We ran RPBE on interstitial N at the metastable form of the coincidence interface of Al-terminated θ-CuAl2(001) with N-terminated WC-type TaN(0001) (one solute atom per 1.08 nm², matched at 3:15 surface cells, rotated by 15°, TaN strained by 0.1% and -3.7%) (remark: the same calculation in r2SCAN missed its lab check; an idealized interface, with no sites tried inside the TaN; the clean interface may be only metastable; a lower structure may exist; the fracture surfaces are metastable; the conductor would break within itself first) and found that its effect of solute on work of separation, per solute atom, Rice-Wang (positive = cohesion-enhancing, negative = embrittling), CuAl2-side fracture surface carrying the solute is 0.06 eV.